Formula	System	Functional	Remark	Result
bare (100) face of TiN	reaction RuCp2 → C10H9Ru* + H* (by C-H scission, on the surface's metal atoms; RuCp2 = bis(cyclopentadienyl)ruthenium) at a full inhibitor layer of aniline (bound by aniline → C6H6N* + ½ H2; 4.5 per nm²), 1.78 nm² supercell, gas pressure 10 Pa	transition-state theory on r2SCAN+rVV10	not checked against measurements; from a constrained structure, not a true saddle; with estimated vibrations	log10 of the reaction probability per surface collision at 250 °C -34.7
the gas-phase abstraction WOF4 + CH3 → WOF3 + CH3F	-	transition-state theory with Eckart tunneling on ωB97M-V//ωB97X-D3(BJ)	not checked against measurements; strong spin-orbit coupling is left out	log10 of the ratio of reaction rate to collision rate at 100 °C in the high-pressure limit -16.3; log10 of the ratio of reaction rate to collision rate at 200 °C in the high-pressure limit -13.6; log10 of the ratio of reaction rate to collision rate at 300 °C in the high-pressure limit -11.8; log10 of the ratio of reaction rate to collision rate at 400 °C in the high-pressure limit -10.5
gas-phase ligand exchange between BBr₃ and Zn(C₂H₅)₂ to form BBr₂CH₂CH₃ and Zn(C₂H₅)Br	-	transition-state theory with Eckart tunneling on ωB97M-V//ωB97X-D3(BJ)	not checked against measurements	log10 of the ratio of reaction rate to collision rate at 100 °C in the high-pressure limit -7.3; log10 of the ratio of reaction rate to collision rate at 200 °C in the high-pressure limit -7.1; log10 of the ratio of reaction rate to collision rate at 300 °C in the high-pressure limit -6.9; log10 of the ratio of reaction rate to collision rate at 400 °C in the high-pressure limit -6.8
gas-phase oxidative-addition pathway from Rh(CH₂CHCH₂)(CO) + NH₃ to RhH(CH₂CHCH₂)(NH₂)(CO)	-	transition-state theory with Eckart tunneling on ωB97M-V//ωB97X-D3(BJ)	this method missed its lab check on rates; may be far slower at low pressure; the pair may be trapped as a complex	log10 of the ratio of reaction rate to collision rate at 100 °C in the high-pressure limit -9.4; log10 of the ratio of reaction rate to collision rate at 200 °C in the high-pressure limit -8.4; log10 of the ratio of reaction rate to collision rate at 300 °C in the high-pressure limit -7.7; log10 of the ratio of reaction rate to collision rate at 400 °C in the high-pressure limit -7.2
gas-phase reaction Ru(EtCp)(dmpd) + SiH(NH2)3 → RuH(dmpd) + Si(NH2)3(cyclo[C(CH2CH3)CHCHCHCH])	second reactant: a molecular model of a hydride on nitride; surface modeled: silicon nitride; dmpd: 2,4-dimethylpentadienyl	transition-state theory with Eckart tunneling on ωB97M-V//ωB97X-D3(BJ)	not checked against measurements; in ωB97M-V at 300 °C it's limited by the products' separation, so only an upper bound; another of the model's groups binds in the highest saddle, which may lie too low	log10 of the ratio of reaction rate to collision rate at 100 °C in the high-pressure limit -40.0; log10 of the ratio of reaction rate to collision rate at 200 °C in the high-pressure limit -31.2; log10 of the ratio of reaction rate to collision rate at 300 °C in the high-pressure limit -25.5; log10 of the ratio of reaction rate to collision rate at 400 °C in the high-pressure limit -22.1
OH-terminated wurtzite ZnO(0001) with a bridging hydroxyl density of 5.6 nm⁻²	reaction OH* + aniline → NHPh* + H2O, 1.08 nm² supercell, gas pressure 10 Pa	transition-state theory on HSE06-D3(BJ)//r2SCAN+rVV10	r2SCAN+rVV10 missed its lab check on sticking probabilities; no saddle was found; the polar slab has an unscreened field	log10 of the reaction probability per surface collision at 250 °C 0.0
protonolysis reaction SiH₂Cl₂(g) + HN(CH₃)₂(g) → SiH₂ClN(CH₃)₂(g) + HCl(g)	-	transition-state theory with Eckart tunneling on ωB97M-V//ωB97X-D3(BJ)	this method missed its lab check on rates	log10 of the ratio of reaction rate to collision rate at 100 °C in the high-pressure limit -6.1; log10 of the ratio of reaction rate to collision rate at 200 °C in the high-pressure limit -6.0; log10 of the ratio of reaction rate to collision rate at 300 °C in the high-pressure limit -5.8; log10 of the ratio of reaction rate to collision rate at 400 °C in the high-pressure limit -5.7
a-HfO₂ (6.7 OH/nm²)	reaction O-H* + ZrCp(NMe2)3 → O-Zr(C5H5)(NMe2)2* + HNMe2 (ZrCp(NMe2)3 = (cyclopentadienyl)tris(dimethylamido)zirconium), 1.19 nm² supercell, gas pressure 10 Pa	transition-state theory on HSE06-D3(BJ)//r2SCAN+rVV10	r2SCAN+rVV10 missed its lab check on sticking probabilities; an upper limit; no saddle was found; one patch of a glass that a learned potential made	log10 of the reaction probability per surface collision at 250 °C 0.0
bare Ru(0001) slab	reaction MoO2Cl2 → MoO2Cl* + Cl* at a full inhibitor layer of aniline (bound by aniline → C6H6N* + ½ H2; 1.9 per nm²), 1.57 nm² supercell, gas pressure 10 Pa	transition-state theory on rev-vdW-DF2//r2SCAN+rVV10	not checked against measurements; an upper limit; with estimated vibrations	log10 of the reaction probability per surface collision at 400 °C 0.0
gas-phase ligand exchange Rh(cod)Cp + AlCl3 → Rh(cod)Cl + AlCpCl2	cod: 1,5-cyclooctadiene	transition-state theory with Eckart tunneling on ωB97M-V//ωB97X-D3(BJ)	not checked against measurements; in ωB97M-V at 300 °C it's limited by the products' separation, so only an upper bound; overstated, as the saddle lies below the reactants	log10 of the ratio of reaction rate to collision rate at 100 °C in the high-pressure limit -16.7; log10 of the ratio of reaction rate to collision rate at 200 °C in the high-pressure limit -12.8; log10 of the ratio of reaction rate to collision rate at 300 °C in the high-pressure limit -10.3; log10 of the ratio of reaction rate to collision rate at 400 °C in the high-pressure limit -8.5
4H-SiC(0001) with 1 ML of OH (one atop each surface Si)	reaction O-H* + Hf(NMe2)4 → O-Hf(NMe2)3* + HNMe2 (with further changes of bonds; Hf(NMe2)4 = tetrakis(dimethylamido)hafnium), 0.98 nm² supercell, gas pressure 10 Pa	transition-state theory on HSE06-D3(BJ)//r2SCAN+rVV10	r2SCAN+rVV10 missed its lab check on sticking probabilities; no saddle was found; on the hexagonally stacked one of this polytype's two terraces	log10 of the reaction probability per surface collision at 250 °C -1.4
methylated amorphous SiO₂ with 2.8 Si-CH₃/nm² and 1.4 OH/nm² (model of SiOCH)	reaction O-H* + Ta(NtBu)(NMe2)3 → O-Ta(NtBu)(NMe2)2* + HNMe2 (Ta(NtBu)(NMe2)3 = (tert-butylimido)tris(dimethylamido)tantalum), 1.45 nm² supercell, gas pressure 10 Pa	transition-state theory on ωB97M-V//r2SCAN+rVV10	r2SCAN+rVV10 missed its lab check on sticking probabilities; an upper limit; no saddle was found; one patch of a glass that a learned potential made; the slab may have a lower form	log10 of the reaction probability per surface collision at 250 °C 0.0
bare Cu(111) slab	reaction Hf(NO3)4 → HfN4O12* (with its ring open) at a full inhibitor layer of acetylacetone (enol) (bound by Hacac → C5H7O2* + ½ H2; 2.7 per nm²), less one molecule per cell,, 1.48 nm² supercell, gas pressure 10 Pa	transition-state theory on optB88-vdW//r2SCAN+rVV10	not checked against measurements; an upper limit; with estimated vibrations	log10 of the reaction probability per surface collision at 250 °C 0.0
gas-phase ligand exchange between NbF₅ and BCl₃ to form NbClF₄ and BCl₂F	-	transition-state theory with Eckart tunneling on ωB97M-V//ωB97X-D3(BJ)	not checked against measurements; overstated, as the saddle lies below the reactants	log10 of the ratio of reaction rate to collision rate at 100 °C in the high-pressure limit -4.5; log10 of the ratio of reaction rate to collision rate at 200 °C in the high-pressure limit -4.6; log10 of the ratio of reaction rate to collision rate at 300 °C in the high-pressure limit -4.6; log10 of the ratio of reaction rate to collision rate at 400 °C in the high-pressure limit -4.7
bare W(110)	reaction Mo(MeCp)(CO)2(NO) → O* + C8H7MoNO2* (Mo(MeCp)(CO)2(NO) = dicarbonyl(methylcyclopentadienyl)(nitrosyl)molybdenum) at a full inhibitor layer of (dimethylamino)trimethylsilane (bound by SiMe3(NMe2) → SiC5H14N* + ½ H2; 2.0 per nm²), less one molecule per cell,, 1.48 nm² cell, gas at 10 Pa	transition-state theory on optB88-vdW//r2SCAN+rVV10	not checked against measurements; an upper limit; with estimated vibrations	log10 of the reaction probability per surface collision at 250 °C 0.0
amorphous Si₃N₄ with 4.3 NH₂ and 4.3 NH per 100 Å² of surface	reaction [C5H7O2]* + Mo(PhEt)2 → [C5H7O2]Mo(PhEt)* + PhEt (Mo(PhEt)2 = bis(ethylbenzene)molybdenum) at a full inhibitor layer of acetylacetone (enol) (bound by Hacac + NH2* → C5H7O2* + NH3; 3.4 per nm²), less one molecule per cell,, 1.16 nm² supercell, gas pressure 10 Pa	transition-state theory on optB88-vdW//r2SCAN+rVV10	not checked against measurements; from a constrained structure, not a true saddle; its edge-sharing tetrahedra may be unusually reactive; one patch of a glass that a learned potential made; the slab has a lower form; the top may be a constrained point on the way into the layer; with estimated vibrations	log10 of the reaction probability per surface collision at 250 °C -8.9
gas-phase ligand exchange between MoF₅ and Si₂H₆ to form MoHF₄ and SiH₃SiH₂F	-	transition-state theory with Eckart tunneling on ωB97M-V//ωB97X-D3(BJ) (ωB97X-V for some structures)	not checked against measurements	log10 of the ratio of reaction rate to collision rate at 100 °C in the high-pressure limit -11.3; log10 of the ratio of reaction rate to collision rate at 200 °C in the high-pressure limit -10.0; log10 of the ratio of reaction rate to collision rate at 300 °C in the high-pressure limit -9.2; log10 of the ratio of reaction rate to collision rate at 400 °C in the high-pressure limit -8.5
a-Ta₂O₅ (4.7 OH/nm²)	reaction O-H* + Hf(NMe2)4 → O-Hf(NMe2)3* + HNMe2 (Hf(NMe2)4 = tetrakis(dimethylamido)hafnium) at a full inhibitor layer of ethanol (bound by EtOH + OH* → C2H5O* + H2O; 4.7 per nm²), less one molecule per cell,, 1.27 nm² supercell, gas pressure 10 Pa	transition-state theory on HSE06-D3(BJ)//r2SCAN+rVV10	not checked against measurements; an upper limit; one patch of a glass that a learned potential made; the slab has a lower form; with estimated vibrations	log10 of the reaction probability per surface collision at 250 °C 0.0
gas-phase ligand exchange between NbI₅ and AlH(CH₃)₂ to form NbHI₄ and Al(CH₃)₂I	-	transition-state theory with Eckart tunneling on ωB97M-V//ωB97X-D3(BJ)	not checked against measurements; in ωB97M-V at 300 °C it's limited by collisions, so only an upper bound; overstated, as the saddle lies below the reactants	log10 of the ratio of reaction rate to collision rate at 100 °C in the high-pressure limit 0.0; log10 of the ratio of reaction rate to collision rate at 200 °C in the high-pressure limit 0.0; log10 of the ratio of reaction rate to collision rate at 300 °C in the high-pressure limit 0.0; log10 of the ratio of reaction rate to collision rate at 400 °C in the high-pressure limit 0.0
bare Mo(110)	reaction MoOCl4 → MoOCl3* + Cl* at a full inhibitor layer of (dimethylamino)trimethylsilane (bound by SiMe3(NMe2) → SiC5H14N* + ½ H2; 2.0 per nm²), 1.54 nm² cell, gas at 10 Pa	transition-state theory on r2SCAN+rVV10	not checked against measurements; an upper limit; the inhibitors move aside, over an unknown barrier; with estimated vibrations	log10 of the reaction probability per surface collision at 400 °C 0.0
protonolysis reaction MoO₂Br₂(g) + HCOOH(g) → MoO₂(HCOO)Br(g) + HBr(g)	-	transition-state theory with Eckart tunneling on ωB97M-V//ωB97X-D3(BJ)	this method missed its lab check on rates	log10 of the ratio of reaction rate to collision rate at 100 °C in the high-pressure limit -10.7; log10 of the ratio of reaction rate to collision rate at 200 °C in the high-pressure limit -9.6; log10 of the ratio of reaction rate to collision rate at 300 °C in the high-pressure limit -8.9; log10 of the ratio of reaction rate to collision rate at 400 °C in the high-pressure limit -8.3
a-WO₃ surface (4.1 OH nm⁻²) representing the native oxide of tungsten	reaction O-H* + Mo(NtBu)2(NMe2)2 → O-Mo(NtBu)2(NMe2)* + HNMe2 (Mo(NtBu)2(NMe2)2 = bis(tert-butylimido)bis(dimethylamido)molybdenum), 1.46 nm² supercell, gas pressure 10 Pa	transition-state theory on optB88-vdW//r2SCAN+rVV10	r2SCAN+rVV10 missed its lab check on sticking probabilities; an upper limit; no saddle was found; one patch of a glass that a learned potential made	log10 of the reaction probability per surface collision at 250 °C 0.0
gas-phase abstraction reaction of H atoms with NbF₅ to give NbF₄ and HF	-	transition-state theory with Eckart tunneling on ωB97M-V//ωB97X-D3(BJ)	not checked against measurements	log10 of the ratio of reaction rate to collision rate at 100 °C in the high-pressure limit -10.7; log10 of the ratio of reaction rate to collision rate at 200 °C in the high-pressure limit -8.9; log10 of the ratio of reaction rate to collision rate at 300 °C in the high-pressure limit -7.7; log10 of the ratio of reaction rate to collision rate at 400 °C in the high-pressure limit -6.8
gas-phase protolysis ScCp3 + HI → ScCp2I + CpH	-	transition-state theory with Eckart tunneling on ωB97M-V//ωB97X-D3(BJ)	this method missed its lab check on rates	log10 of the ratio of reaction rate to collision rate at 100 °C in the high-pressure limit -6.4; log10 of the ratio of reaction rate to collision rate at 200 °C in the high-pressure limit -5.9; log10 of the ratio of reaction rate to collision rate at 300 °C in the high-pressure limit -5.5; log10 of the ratio of reaction rate to collision rate at 400 °C in the high-pressure limit -5.3